* MoTiS$_2$Se$_2$ (space group P3m1), point defect Cl$_{\mathrm{S}}$ (next to 3 Ti), 1-in-8 replacement: MGGAC density of states within about 0.4 eV of the Fermi energy 0.318 states/eV per atom
* Co$_3$Mo$_4$ (space group P6/mmm), vanadium on the Mo site (14-fold site), x_V = 25%: GAM (remark: doubtful) density of states within about 0.4 eV of the Fermi energy 1.129 states/eV per atom
* Al$_5$NiRu$_4$ (space group P4/mmm), point defect Cu$_{\mathrm{Ni}}$, 1-in-4 replacement: DFT-r2SCAN density of states within about 0.4 eV of the Fermi energy 0.584 states/eV per atom
* Mo5Ir4Rh (space group P4/mmm), W substituting for Mo (site 2 of 3), 10% W: DFT-PBEsol density of states within about 0.4 eV of the Fermi energy 0.626 states/eV per atom
* Y3PdIn5 (space group P31m), neutral In interstitial, 27-atom cell: DFT-PBEsol (remark: doubtful: a label or description may not fit the structure that was computed) density of states within about 0.4 eV of the Fermi energy 0.416 states/eV per atom
* AlCu$_2$Ta (space group P4mm): optPBE-vdW density of states within about 0.4 eV of the Fermi energy 0.388 states/eV per atom
* Ni$_4$Pt$_4$Co (space group I4/mmm), point defect Ag$_{\mathrm{Ni}}$, 1-in-12 replacement: DFT-r2SCAN density of states within about 0.4 eV of the Fermi energy 0.961 states/eV per atom, degree of spin polarisation around E$_F$ -58.22 %, total spin moment per cell 19.75 μ_B, maximum local spin moment 2.162 μ_B
* Zn$_3$CuNb$_2$ (space group P6$_3$/mmc), point defect Li$_{\mathrm{Zn}}$, 1-in-18 replacement: DFT-HSE06 density of states within about 0.4 eV of the Fermi energy 0.652 states/eV per atom
* Al$_2$YbSi$_2$ (space group P$\bar{3}$m1): DFT-PBEsol (remark: doubtful: the average over energy may be far from the value at the Fermi level itself, and can even change the other way) density of states within about 0.4 eV of the Fermi energy 2.361 states/eV per atom
* La2CuO4 (space group Cmce), Al substituting for Cu, 1 in 4: optB88-vdW density of states within about 0.4 eV of the Fermi energy 0.086 states/eV per atom
* NiLaSb$_2$ (space group P4/nmm), neutral point defect Sb$_{\mathrm{i}}$, 32 atoms/cell: DFT-PBEsol density of states within about 0.4 eV of the Fermi energy 0.538 states/eV per atom
* NiPdCo$_2$ (space group P$\bar{6}$m2), point defect Ga$_{\mathrm{Ni}}$, x_Ga = 25%: DFT-HSE06 (remark: doubtful: the cell isn't fully relaxed) density of states within about 0.4 eV of the Fermi energy 0.364 states/eV per atom, degree of spin polarisation around E$_F$ -36.58 %, total spin moment per cell 19.8 μ_B, maximum local spin moment 2.238 μ_B